Simulation summary

formula  space group  method  formation energy [eV per atom]
osarsite (OsAsS)  -  r2SCAN meta-GGA  -0.44
CoMn₃Mo₂N₆  R3m, No. 160  r2SCAN meta-GGA  -0.50
YPt5Sb  R-3  r2SCAN meta-GGA  -0.73
Nb₁₀Co₂Pt₃  Pnnm, No. 58  r2SCAN meta-GGA  -0.35